First-principles data

PbSi2Ge3 (space group C2221)
functional: MVS
computed VBM–CBM gap: 0.58 eV

KLaCl4 (potassium lanthanum chloride) (space group P4/mmm)
functional: LDA+SOC
incompressibility: 36 GPa

intermetallic CoNi5Ir (space group I4mm)
functional: LDA
net magnetic moment μ: 0.64 μB/atom

La2Cu4P3 (lanthanum copper phosphide) (space group I-4m2)
functional: optB86b-vdW
remark: doubtful: it includes the strain energy of another functional's geometry
enthalpy of formation: -0.70 eV atom⁻¹

C12H8AgN5O3 (space group C2)
functional: PBEsol+D3(BJ)
computed VBM–CBM gap: 1.51 eV

Nb2FeNi9 (space group P4/mmm)
functional: r2SCAN+rVV10
computed VBM–CBM gap: 0.00 eV

intermetallic HgScAu (space group Cmcm)
functional: LAK
near-Fermi-level density of states (DOS, window half-width ≈ 0.4 eV): 0.525 states/eV per atom

NiCuSn (space group I4mm), at 8 GPa
functional: r²SCAN
mean atomic volume: 13.6 A^3/atom